triclinic Ag2NpBr5 (space group P1); r2SCAN+rVV10; neptunium site moment: 3.74 μB
monoclinic RbCO3 (space group C2/c); r2SCAN shifted to the HSE06 gap; energy at which direct absorption first reaches 1 per micrometre: 6.82 eV; theoretical excess of the optical onset over the energy gap: 0.01 eV; energy at which direct absorption first reaches 10 per micrometre: 6.84 eV; direct absorption coefficient at 589 nm: 0.00 per μm; theoretical maximum power conversion efficiency of a 0.5 μm thick solar cell from direct absorption: 0.0 %
AgGa5Te8 (space group P-42m); r2SCAN+rVV10; G: 18.3 GPa; Young modulus: 46.9 GPa; Poisson's ratio σ: 0.28; density ρ: 5.71 g/cc; K: 35.3 GPa; universal anisotropic index: 0.85
tetragonal Zr2MnPt (space group P4/mmm); r2SCAN meta-GGA; average Bader charge of Zr: 1.29 e; average Bader charge of Mn: -0.80 e; average Bader charge of Pt: -1.78 e
monoclinic CdGa2Te2Se2 (space group C2); r2SCAN+rVV10; valence-band separation Ev1 − Ev2: 0.13 eV
NaGeSbO5 (space group Pna21); r2SCAN shifted to the HSE06 gap; refractive index in the long-wavelength limit: 1.69; high-frequency relative permittivity: 2.87; index of refraction at 589 nm: 1.72; birefringence Δn at long wavelengths: 0.005; optical birefringence at 589 nm: 0.006; Abbe no.: 43
orthorhombic Rb5SiAs3 (space group Pnma); r2SCAN+rVV10; C11: 37.0 GPa; C12: 12.5 GPa; C13: 8.8 GPa; C22: 35.5 GPa; C23: 15.1 GPa; C33: 29.4 GPa
LiNbO3-type ZnTiO3; HSE06 hybrid DFT; theoretical minimum direct energy gap: 4.64 eV; theoretical energy gap including spin-orbit interaction: 4.55 eV; vs expt.: ZnTiO3 (R-3): band gap 3.1 eV
monoclinic CdB12H12 (space group Cc); r2SCAN+rVV10; formation energy: -0.2 eV per atom
trigonal MgGa2Ge2 (space group P-3m1); r2SCAN meta-GGA (remark: metallic, and in good metals electrons carry most of the heat); Pugh's ratio B/G: 3.90; longitudinal wave speed cL: 3.93 km/s; vt: 1.72 km/s; average sound velocity: 1.94 km/s; θD: 213 K; minimum phonon thermal conductivity: 0.56 W m⁻¹ K⁻¹
tetragonal Hf2NbGa2 (space group P4/mbm); r2SCAN meta-GGA; density of states at the Fermi level with spin-orbit coupling: 0.70 per eV per atom
triclinic C20H14ClN (space group P-1); r2SCAN+rVV10; C11: 13.7 GPa; C12: 11.4 GPa; C13: 4.8 GPa; C22: 15.2 GPa; C23: 4.2 GPa; C33: 25.0 GPa
cubic Pt4AuSe8 (space group F-43m); r2SCAN meta-GGA; formation energy: -0.4 eV per atom
orthorhombic S2Br2 (space group Aea2); r2SCAN+rVV10; conduction-band density-of-states effective mass: 5.0 m_e; Nc at 300 K: 2.8e+20 cm^-3; energy separation to the next conduction band: 0.00 eV; effective mass of holes: 1.4 m_e; hole DOS effective mass: 6.5 m_e; valence band effective density of states Nv at 300 K: 4.2e+20 cm^-3
rhombohedral La2NSe (space group R3m); r2SCAN meta-GGA; average Bader volume of La: 22.6 Å3; average Bader volume of N: 17.3 Å3; average Bader volume of Se: 30.9 Å3
LaScSe2 (space group R3m); r2SCAN meta-GGA; ε1 at 633 nm: -1.3; ε2 at 633 nm: 3.6
triclinic TlRe3S4Cl2 (space group P-1); r2SCAN+rVV10; valence-band separation Ev1 − Ev2: 0.00 eV
monoclinic BaSiSe3 (space group C2/m); r2SCAN + spin-orbit coupling; band gap Eg including spin-orbit coupling (r2SCAN): 2.50 eV
CrTi2V3(PO4)6 (space group P1); r2SCAN+U; P 3p PDOS per atom integrated over occupied states: 1.0; normalized first moment of the occupied P 3p projected density of states about the VBM: -6.91 eV; O 2p PDOS per atom integrated over occupied states: 5.0; normalized first moment of the occupied O 2p projected density of states about the VBM: -4.72 eV
A15 Nb3Os; r2SCAN meta-GGA; electronic DOS at the Fermi energy: 0.65 per eV per atom
Ba2FePtO6 (space group Fm-3m); HSE06 hybrid DFT; theoretical band-gap energy: 0.0 eV
tetragonal Sr2YCu3O6 (space group P4/mmm); HSE06 hybrid DFT; theoretical band-gap energy: 2.7 eV
orthorhombic Ni3VTe2S2 (space group Cmm2); r2SCAN meta-GGA; Te 5p PDOS per atom integrated over occupied states: 4.3; centre of gravity of the occupied Te 5p states with respect to the Fermi energy: -3.46 eV; S 3p PDOS per atom integrated over occupied states: 4.6; centre of gravity of the occupied S 3p states with respect to the Fermi energy: -4.61 eV
rhombohedral Nb2V3Si (space group R-3m); r2SCAN meta-GGA; Nb 4d PDOS per atom integrated over occupied states: 4.3; centre of gravity of the occupied Nb 4d states with respect to the Fermi energy: -1.79 eV; V 3d PDOS per atom integrated over occupied states: 4.0; centre of gravity of the occupied V 3d states with respect to the Fermi energy: -1.52 eV; Si 3p PDOS per atom integrated over occupied states: 3.0; centre of gravity of the occupied Si 3p states with respect to the Fermi energy: -3.63 eV